Calculated properties

A surface Ti atom (bonded to 5 N, and to Cl of the adsorbate; level with the adsorbate-free surface's top heavy atom; one of 2 alike) beside the adsorbed product of the step TiCl4 → TiCl3* + Cl* on bare TiN(100) surface (coverage 0.86 per nm²) was studied in RPBE ΔSCF on r2SCAN+rVV10 geometries (remark: its lab check passed, but had no case like this; not fully relaxed in its magnetic state; its calibration, in a metal, may not carry over; the product may have lower forms), where its Ti 2p3/2 BE (vs. E_F, one-point calibration to experiment) equals 454.85 eV. Within optB86b-vdW on r2SCAN geometries, Hf diffusion via vacancies in Ni₂Al₃ (space group P3̄m1) (starting from Hf on Ni's site and a vacancy of Ni, whose lowest pair has Hf moved to Al's site) (remark: not checked against measurements; may not be converged with the cell's size; the host rearranges differently round the pair and the lone vacancy) is found to have a vacancy–solute binding energy, positive for attraction of 1.58 eV. Within r2SCAN+rVV10, the band of the antisymmetric N-H stretch of weakly hydrogen-bonded NH2 bonded to Hf and Si (the higher in wavenumber of 2 such; one mode per cell) at the reacting site after the step N-H* + N-Hf(NH2)3* → (N)2Hf(NH2)2* + NH3 (earlier: HfCl4 binds at N-H and loses Cl as HCl, then NH3 replaces the grafted group's Cl with NH2, releasing HCl (three times)) on β-Si3N4(0001) with 6.0 NH2 and 6.0 NH per nm² (1.5 nm² cell) (remark: such values missed their lab check in r2SCAN+rVV10; the product may have lower forms) is found to have a vibrational frequency in the harmonic approximation of 3556 cm⁻¹ and a harmonic freq. (deuterated, H → D) of 2616 cm⁻¹. An O atom (bonded to 3 In; 2.49 Å from the defect) at an O vacancy holding two H (charge 0; as two H on metals; the missing O was bonded to 3 In and 1 Ga; nearest metals Ga at 2.1 Å, In at 2.2 Å, In at 2.2 Å, In at 2.3 Å and In at 3.6 Å) in amorphous In-Ga oxide (In:Ga = 3:1) was studied in DFT-r2SCAN (remark: such values missed their lab check; a learned potential made the glass), where its ¹⁷O C_Q equals 4.50 MHz and its asymmetry parameter of the nuclear quadrupole interaction equals 0.81. A Si atom (bonded to 1 O at 1.68 Å, 1 Ge at 2.40 Å and 1 Si at 2.41 Å; 1.4 Å from the defect's centre; 0.6 Å into the Si0.5Ge0.5 from the interface) at an O vacancy (charge 0; 0.2 Å into the Si0.5Ge0.5 from the interface) in a stack of SiO2 on Si0.5Ge0.5(001) strained to Si was studied in PBEsol ΔSCF on HSE06 geometries (remark: atoms' shifts narrowly missed their lab check; one small model of the interface; the alloy is an ordered stand-in; the frozen core made Si's shifts 12% too large in test molecules), where its Si 2p core-level shift (CLS) from the mean binding energy inside the Si₀.₅Ge₀.₅ in the absence of the defect equals 1.19 eV, its initial-state (IS) core-level shift ΔE_IS of Si 2p, with the mean binding energy inside the defect-free Si₀.₅Ge₀.₅ taken as zero equals 1.09 eV and its final-state shift ΔE_fin(Si 2p) relative to the defect-free Si₀.₅Ge₀.₅ interior mean equals 0.10 eV. a short-circuited CoSi₂(001)/Hf₀.₅Zr₀.₅O₂(001)/CoSi₂(001) capacitor with a ferroelectric Pca2_1 film and Si-terminated electrodes (8 cation planes thick, ordered alloy, fluorite-type CoSi2 strained to fit the film, abrupt single-domain model, polarization counted from cubic fluorite, with 1/2 O removed and 1/2 F added for each outermost cation at its top interface, polarized away from the top interface) was studied in PBEsol on r2SCAN+rVV10 geometries (remark: not checked against measurements; the electrode is strained by up to 5.1%; includes any change in the interface's reconstruction), where its energy change from the stoichiometric interface (relative to O2 and F2 at 0 K, uncorrected) equals 0.60 eV per O replaced. Within r2SCAN+rVV10, a wurtzite Al₀.₆₇Sc₀.₃₃N(0001) thin-film capacitor with its top and bottom Mo(110) electrodes shorted together (8 cation planes thick, ordered alloy with zigzag chains of the rarer cation, bcc Mo strained to fit the film, abrupt single-domain model, polarized from bottom to top, with one N vacancy in the layer of cation plane 5 from the bottom, one per 83 Å², neutral cell, planes counted from the interface that the polarization points away from) (remark: not checked against measurements) is found to have a polar cation–anion offset (out of plane, cation plane no. 7) of 0.55 Å and a polar cation–anion offset (out of plane, cation plane no. 8) of 0.58 Å. CCHC(O)O* dissociation into CHC* and CO₂* on Pt(111) was studied in RPBE//rev-vdW-DF2, where its E_a from the adsorbed reactant equals 0.94 eV. the reaction RhCp(CO)2* + O* → RhCp(CO)* + CO2* on Rh(211) precovered with 7.9 O per nm² (1.78 nm² cell) was studied in harmonic transition-state theory on optB88-vdW//rev-vdW-DF2 (remark: the same calculation in rev-vdW-DF2 missed its lab check on clean surfaces' barriers; the layer rearranges into a higher form than its reference, and a lower one may exist; an adsorbate's ring lies on the surface, and has nearly left its metal; the barrier may be too low, as DFT didn't follow the whole path; may be too fast, as any rise to the separated fragments isn't counted), where its base-10 logarithm of the per-site forward rate constant in s⁻¹ at 200 °C and unit coverages equals -2.2, its base-10 logarithm of the per-site forward rate constant in s⁻¹ at 300 °C and unit coverages equals 0.5 and its base-10 logarithm of the per-site forward rate constant in s⁻¹ at 400 °C and unit coverages equals 2.4. an As vacancy near the interface of HfO2 on In-terminated InAs(001) (1.9 Å into the InAs from interface 1, the upper cation-terminated (001) face of InAs against HfO2, at a site bonded to 4 In) was studied in DFT-r2SCAN (remark: one site in one model; includes a wider rearrangement of the stack; not converged with the cell's size; the same calculation in HSE06 missed its lab check), where its effective U for charge state 0 equals -0.20 eV, its effective U for charge state -1 equals 0.61 eV, its effective U for charge state -2 equals -0.24 eV and its effective U for charge state -3 equals 0.88 eV. Within r2SCAN+rVV10, C₂H₄ adsorbed on low-cristobalite SiO₂(101) with a surface F density of 4.9 nm⁻² (coverage 0.61 per nm², intact) (remark: not checked against measurements) is found to have a ΔE_ads (negative means binding) of -0.26 eV. Within LAK on r2SCAN geometries, a Ga atom (bonded to 4 O; 2.94 Å from the defect) at an O vacancy holding one H (charge -1; as H on metal; the missing O was bonded to 4 In; nearest metals In at 2.1 Å, In at 2.2 Å, In at 2.3 Å, In at 2.4 Å and Ga at 2.7 Å) in amorphous indium gallium oxide with an atomic In:Ga ratio of 2:1 (remark: such values missed their lab check; a learned potential made the glass; it may ionize in a larger cell; metals trap two of the electrons, and in HSE06 such forms are almost never as stable as charge +1) is found to have a ⁷¹Ga quadrupole coupling constant (C_Q) of 21.2 MHz. Within DFT-HSE06, As on C's site next to interstitial C in C (space group Fd-3m) (in its lowest form at each charge) is found to have a relaxation volume ΔV_rel of the 0 charge state of 20.6 Å^3, a biaxial strain coefficient of the defect formation energy ((001) plane, tensile positive), lowest value over all orientations, charge state 0 of -1277 meV/%, a largest (most positive or least negative) strain derivative of the formation energy among defect orientations, (001) biaxial tension, q = 0 of -641 meV/%, a lowest slope of formation energy vs. tensile strain among defect orientations, uniaxial stress along [110], charge 0 of -697 meV/% and a strain derivative of the defect formation energy for uniaxial stress along [110] (tensile strain positive), charge state 0, maximum over defect orientations of -262 meV/%. Clᵢ diffusion in zircon-type ZrSiO₄ (path: the lowest for long-range travel along one line, charge +1) was studied in DFT-HSE06 (remark: a rival form or path lies close; not checked against measurements), where its minimum eigenvalue of ΔP_ij = P_ij(saddle) − ⟨P_ij(ground state)⟩, averaged over orientations, P being the elastic dipole tensor (positive for expansion) equals -6.6 eV, its middle principal value of the elastic dipole difference between the transition state and the orientational average of the ground state, positive for expansion equals 0.4 eV and its largest principal value of the saddle-point elastic dipole tensor relative to the orientationally averaged ground-state dipole tensor (positive for lattice expansion) equals 19.3 eV. Within DFT-r2SCAN, Si-terminated CoSi₂(111)/Si-terminated 3C-SiC(111) coincidence interface with Al on the Co site (one solute atom per 1.10 nm², matched at 9:13 surface cells, rotated by 13.9°, SiC strained by 1.5% and 1.5%) (remark: this method missed its lab check; an idealized interface, with no sites tried inside the SiC; includes a transfer of charge that parted faces wouldn't have) is found to have a Rice-Wang embrittlement energy per solute atom, signed negative for embrittlers and positive for cohesion enhancers, solute ending up on the SiC fracture surface of -1.31 eV and a change in Griffith work of interfacial separation due to the solute, per unit area, solute on the SiC free surface after cleavage of -0.19 J/m2. the gas-phase activation of CH₄ by Rh(Me-amd)(CO) to give the oxidative addition product RhH(Me-amd)(CH₃)(CO) (Me-amd: N,N'-dimethylacetamidinate) was studied in transition-state theory with Eckart tunneling on PBE0-D3(BJ)//ωB97X-D3(BJ) (remark: the same calculation in ωB97M-V missed its lab check on rates; overstated, as the saddle lies below the reactants; may be far slower at low pressure), where its log10 k at 100 °C (high-pressure limit, k in cm³ molecule⁻¹ s⁻¹) equals -11.2, its log10 k at 200 °C (high-pressure limit, k in cm³ molecule⁻¹ s⁻¹) equals -11.6, its log10 k at 300 °C (high-pressure limit, k in cm³ molecule⁻¹ s⁻¹) equals -11.8 and its log10 k at 400 °C (high-pressure limit, k in cm³ molecule⁻¹ s⁻¹) equals -11.9. The reaction PH3(g) → PH2* + H* (dissociative adsorption; PH2 goes to the Al atom and H to the Sb atom) at two bonded surface atoms (bare Al and bare Sb) on bare AlSb(110) surface (1.61 nm² cell) was studied in HSE06-D3(BJ)//r2SCAN+rVV10 (remark: r2SCAN+rVV10 missed its lab check on barriers), where its transition-state energy relative to the adsorbed state equals 1.46 eV, its transition state energy with respect to the isolated reactants equals 0.30 eV and its ΔE‡_rev equals 0.62 eV. Within r2SCAN ΔSCF on r2SCAN+rVV10 geometries, a surface O atom (bonded to H and 3 La, and to Zr of the adsorbate; donating an H bond to O; 0.1 Å below the adsorbate-free surface's top heavy atom) beside the adsorbed product of the step O-Zr(NMe2)3* + H2O → O-Zr(NMe2)2(OH)* + HNMe2 (earlier: Zr(NMe2)4 binds at O-H and loses NMe2 as HNMe2) on hydroxylated hexagonal La₂O₃(0001) with a surface OH concentration of 10.0 × 10¹⁴ cm⁻² (coverage 0.83 per nm²) (remark: its lab check passed, but had no case like this; one of several forms of this termination; the surface is metastable, as it has a lower form; the substrate's O line converged slowly; the product may have lower forms; a little less sure, as it converged slowly) is found to have an O 1s relative binding energy (substrate line set to zero) of 2.06 eV and a screening component of the substrate-referenced oxygen 1s binding-energy shift of 1.16 eV. Within rev-vdW-DF2//r2SCAN+rVV10, the reaction Cl* + H* → HCl(g) (recombinative desorption) at two neighbouring top atoms (Ge-Cl and Sn-H) on otherwise H-covered Ge(111) (1.25 nm² cell) (remark: r2SCAN+rVV10 missed its lab check on barriers; no saddle was found) is found to have an activation energy E_a of 1.53 eV. a bilayer of boron phosphide on WSSe (Se-W-S from the bottom) with its upper layer shifted 1/6 of the cell's long diagonal from AbA Ab stacking (sites lettered from the bottom, anions in capitals, strained to a common lattice, AbA Bc is at 1/3) was studied in r2SCAN+rVV10 (remark: not checked against measurements), where its energy referenced to the AbA Bc stacking configuration equals 28.56 meV per unit cell, its d_int (distance between the layers' facing atomic planes) equals 3.575 Å and its electrostatic potential difference (vacuum above minus vacuum below) equals -626.8 mV. the transition state of the gas-phase protolysis SnH3(CH3) + H2 → SnH4 + CH4 (singlet path) was studied in ωB97X-D3(BJ), where its breaking tin–carbon bond distance equals 2.43 Å, its bond order (Mayer) of the Sn–C bond undergoing cleavage equals 0.48, its scissile H–H bond length equals 1.14 Å, its Mayer bond order of the scissile H–H bond equals 0.38, its d(Sn–H) of the forming bond equals 2.07 Å and its Mayer's bond order for the nascent tin-hydrogen bond equals 0.39. Within DFT-r2SCAN, Zr diffusion via vacancies in WSi₂ (space group I4/mmm) (on W's site, paired with a vacancy of W, rich limits set by the pure elements or spontaneous vacancies, ignoring other compounds) (remark: this method missed its lab check; may not be converged with the cell's size; an upper bound; diffusion in real samples may be far faster) is found to have an activation energy of diffusion with equilibrium vacancies, W-rich of 10.18 eV and an activation energy of diffusion with equilibrium vacancies, Si-rich of 9.25 eV. Sc incorporated on the Hf sublattice next to Mg incorporated on the Hf sublattice (ScHf–MgHf) in monoclinic HfO₂ (in its lowest form at each charge) was studied in DFT-HSE06 (remark: the supercell may bias an open shell's anisotropy; not checked against measurements), where its dE_f/dε for biaxial strain in the (001) plane, tension positive, q = 0 equals -8 meV/% and its strain derivative of the defect formation energy under uniaxial tension along [100], charge state 0 equals -54 meV/%. Within DD-r2SCAN, Mn on Al's site in α-Al2O3 (space group R-3c) (net spin 3 μB at charge +1 and 4 μB at charge 0) (remark: such values missed their lab check) is found to have an E_rel (q = +1, from the q = 0 geometry) of 1.45 eV, an electron–phonon coupling strength (Huang–Rhys factor) in charge state +1, from the geometry of charge state 0 of 19, an effective phonon energy ħΩ in charge state +1, along the +1/0 configuration coordinate of 69 meV, an E_rel (q = 0, from the q = +1 geometry) of 1.63 eV, an electron–phonon coupling strength (Huang–Rhys factor) in charge state 0, from the geometry of charge state +1 of 22 and an effective phonon energy ħΩ in charge state 0, along the +1/0 configuration coordinate of 68 meV. RuF₅ + (CH₃)₃CNH₂ → Ru((CH₃)₃CNH)F₄ + HF (protonolysis, gas phase) was studied in ωB97X-D3(BJ), where its molar reaction entropy Δ_rS at T = 298 K and p = 1 bar equals -42.3 J/(mol K) and its ZPE correction to ΔH_rxn equals -5.2 kJ mol⁻¹. Within rev-vdW-DF2//r2SCAN+rVV10, the etch step (*Si)2SiCl2 → the surface without it + SiCl2(g) (SiCl2 leaving; once the site has reacted with 1 Cl2) on Si(111) covered by 1 ML Cl (one per top Si atom) (1.15 nm² cell) (remark: r2SCAN+rVV10 missed its lab check on desorption; an adsorbed atom starts beneath the surface; includes the strain of a crowded layer; other bonds change too) is found to have a product desorption energy of 0.10 eV. Within G0W0@ωB97X-D3(BJ)//ωB97X-D3(BJ), gaseous disilazane (remark: not checked against measurements) is found to have a binding energy of occupied level 10 counted down from the HOMO, degenerate levels counted once of 26.7 eV. Within DFT-r2SCAN, C replacing O, with added H, close to the interface of the a-SiO₂/a-InGaZnO₄ heterostructure, model no. 2 (3.4 Å into the amorphous InGaZnO4 from interface 2) (remark: one site in one model; one charge is only metastable; the glass itself may hold the carrier; the passivant doesn't stay bonded at the defect; includes a wider rearrangement of the stack; an unsure charge correction; its depth differs with its charge; the same calculation in HSE06 missed its lab check) is found to have a defect level (+7/+5) above E_V of a-InGaZnO₄ of 1.75 eV and a defect level (+5/+3) above E_V of a-InGaZnO₄ of 1.86 eV. Within DFT-r2SCAN, an O atom (bonded to 1 In and 2 Ga; 2.67 Å from the defect) at an O vacancy (charge +2; the missing O was bonded to 2 In and 2 Ga; nearest metals In at 2.2 Å, Ga at 2.3 Å, Ga at 2.4 Å, In at 2.7 Å and Ga at 3.3 Å) in amorphous InGaZnO₄ (remark: such values missed their lab check; a learned potential made the glass) is found to have a ¹⁷O C_Q of -4.75 MHz and an asymmetry parameter of the nuclear quadrupole interaction of 0.63. An O atom (bonded to 2 Ga and 1 Zn; 2.64 Å from the defect) at an O vacancy with one H 3.7 Å away (charge -1; as H on metal; the missing O was bonded to 1 Ga and 3 Zn; the metals nearest to the vacant site are Ga at 1.3 Å, Ga at 1.7 Å, Zn at 2.3 Å, Zn at 3.3 Å and Zn at 3.4 Å) in amorphous multicomponent oxide with In, Ga and Zn cations in a mole ratio of 1:3:6 was studied in DFT-r2SCAN (remark: not checked against measurements; a learned potential made the glass; metals trap two of the electrons, and in HSE06 such forms are almost never as stable as charge +1; without the cell's charged background, about 0.2 eV higher per unit of positive charge; with the core hole its sign may differ), where its initial-state ΔBE(O 1s) vs. the O mean in the defect-free film equals 0.03 eV and its O 1s binding energy shift without final-state effects, relative to the same atom in the absence of the defect equals 0.14 eV. Within harmonic transition-state theory on rev-vdW-DF2, the reaction TiBr4* → TiBr3* + Br* on Al-terminated γ-TiAl(110) precovered with 8.8 H per nm² (1.37 nm² cell) (remark: this method missed its lab check on clean surfaces' barriers; may be too fast, as any rise to the separated fragments isn't counted) is found to have a base-10 logarithm of the forward reaction rate constant in s⁻¹ at 200 °C of 8.5, a base-10 logarithm of the forward reaction rate constant in s⁻¹ at 300 °C of 9.3, a base-10 logarithm of the forward reaction rate constant in s⁻¹ at 400 °C of 9.8 and a log10(s_r) at 300 °C, with s_r the reactive sticking coefficient without blocking by the layer of 0.0. Al incorporated on the Sc sublattice next to Al incorporated on the Sc sublattice (AlSc–AlSc) in cubic Sc₂O₃ (charge +1, C1 symmetry) was studied in DFT-r2SCAN, where its average Al–O bond length (3 bonds) for the defect Al atom closer to its nearest O equals 1.881 Å, its mean Al–O distance over 5 neighbors of the defect Al with the longer nearest-O distance equals 1.948 Å and its total spin moment m_spin equals 1 μB.